Calculated properties

DFT (PBEsol) predicts that HfSnO4 (space group Cmmm) (-0.8% equibiaxial strain in (010)) has a distance from Sn to its farthest first-shell neighbor of 2.076 Å and a strain component in the direction normal to (010) of 0.257 %.
optB88-vdW gives TaWSe2Te2 (space group P-6m2) (-1% uniaxial strain along [1-100]) a calculated band-gap energy of 0.00 eV.
HSEsol gives Pb3ZrTi2O9 (space group Cmm2) (applied [010]–[100] shear of +2.25%) a calculated E_g^dir of 4.189 eV.
LDA (VWN) predicts that rock-salt InAs (space group Fm-3m) (remark: doubtful: it includes the strain energy of another functional's geometry) has an E − E_ZB of 127.8 meV atom⁻¹.